r2SCAN+rVV10 run on monoclinic lanthanum diselenide in #14, at T = 300 K finished: frequency below which phonons contribute 50% of κL = 49 cm⁻¹, frequency below which phonons contribute 90% of κL = 123 cm⁻¹
r2SCAN+U run on triclinic MgMo₂O₁₀P₂ in #2, at T = 300 K finished: frequency below which phonons contribute 50% of κL = 83 cm⁻¹, frequency below which phonons contribute 90% of κL = 210 cm⁻¹
r2SCAN+U run on trigonal OsCoBaO₆ in #149, at T = 600 K finished: frequency below which phonons contribute 50% of κL = 57 cm⁻¹, frequency below which phonons contribute 90% of κL = 190 cm⁻¹
r2SCAN+U run on monoclinic CrCa₂SbO₆ in #11, at T = 300 K finished: frequency below which phonons contribute 50% of κL = 84 cm⁻¹, frequency below which phonons contribute 90% of κL = 229 cm⁻¹
r2SCAN+rVV10 run on tetragonal AlInMgSe₄ in #82, at T = 300 K finished: frequency below which phonons contribute 50% of κL = 34 cm⁻¹, frequency below which phonons contribute 90% of κL = 66 cm⁻¹
DFT-r2SCAN run on NdTeF in P4/nmm, at 300 K finished: frequency below which phonons contribute 50% of κL = 62 cm⁻¹, frequency below which phonons contribute 90% of κL = 130 cm⁻¹
r2SCAN+rVV10 run on Sr2MgSbAs in Cmc21, at 600 K finished: frequency below which phonons contribute 50% of κL = 42 cm⁻¹, frequency below which phonons contribute 90% of κL = 99 cm⁻¹
r2SCAN+rVV10 run on tetragonal Ba₂SeF₂ in #139, at T = 300 K finished: frequency below which phonons contribute 50% of κL = 57 cm⁻¹, frequency below which phonons contribute 90% of κL = 224 cm⁻¹
DFT-r2SCAN run on orthorhombic lithium dihydrogen arsenate in #33, at T = 300 K finished: frequency below which phonons contribute 50% of κL = 36 cm⁻¹, frequency below which phonons contribute 90% of κL = 176 cm⁻¹
DFT-r2SCAN run on PtBe5 in F-43m, at 600 K finished: frequency below which phonons contribute 50% of κL = 104 cm⁻¹, frequency below which phonons contribute 90% of κL = 535 cm⁻¹
r2SCAN+U run on cubic FeNaCs₂F₆ in #225, at T = 300 K finished: frequency below which phonons contribute 50% of κL = 43 cm⁻¹, frequency below which phonons contribute 90% of κL = 90 cm⁻¹
DFT-r2SCAN run on tetragonal zinc antimonate in #136, at T = 300 K finished: frequency below which phonons contribute 50% of κL = 82 cm⁻¹, frequency below which phonons contribute 90% of κL = 193 cm⁻¹
r2SCAN+U run on Ba2Fe2Ti4O13 in C2/m, at 600 K finished: frequency below which phonons contribute 50% of κL = 61 cm⁻¹, frequency below which phonons contribute 90% of κL = 342 cm⁻¹
r2SCAN+rVV10 run on KSmTe2 in R-3m, at 300 K finished: frequency below which phonons contribute 50% of κL = 51 cm⁻¹, frequency below which phonons contribute 90% of κL = 107 cm⁻¹
r2SCAN+U run on tetragonal Mo₂WO₆ in #136, at T = 300 K finished: frequency below which phonons contribute 50% of κL = 71 cm⁻¹, frequency below which phonons contribute 90% of κL = 190 cm⁻¹
r2SCAN+U run on triclinic Fe₁₂O₁₃ in #1, at T = 600 K finished: frequency below which phonons contribute 50% of κL = 69 cm⁻¹, frequency below which phonons contribute 90% of κL = 158 cm⁻¹